DFT results

The etch step (*NH)(*O)2SiF + H2O(g) → (*O)2SiF(OH)···*NH2 (H2O adding across the Si-N back bond; NH in place of one of the site's O neighbours) on hydroxylated (101) surface of α-cristobalite SiO₂ with 4.9 single silanol groups nm⁻² (lateral cell area of 1.63 nm²) was studied in r²SCAN+rVV10 (remark: not checked against measurements), where its adsorption energy before reaction (negative if bound) equals -0.68 eV and its energy of reaction, separated reactants to product equals -0.24 eV.
Within HSE06-D3(BJ)//r²SCAN+rVV10, the etch step (*Ge)(*GeH)2Ge• + XeF2(g) → (*Ge)(*GeH)2GeF + XeF(g) (the dangling bond taking F from XeF2) on Ge(110), with one H on each top Ge atom (1.36 nm² cell) (remark: not checked against measurements) is found to have a reactant adsorption energy (negative if bound) of -0.31 eV.
The etch step H2O2(g) → H2O (near the surface, with no covalent bond to it) + O (on the site's own Si and its neighbour Si), with the surface's Si-Si (the named bond) parted (the first reaction of H2O2 near the Si-Si chain bond of (*Si)(*SiH)2Si(OH)) on hydrogen-terminated silicon (110) with one Si-H bond per top-layer atom (periodic slab with a lateral area of 1.25 nm²) was studied in r²SCAN+rVV10 (remark: not checked against measurements), where its reactant adsorption energy (negative if bound) equals -0.42 eV and its relative energy of the product (separated reactants = 0) equals -5.14 eV.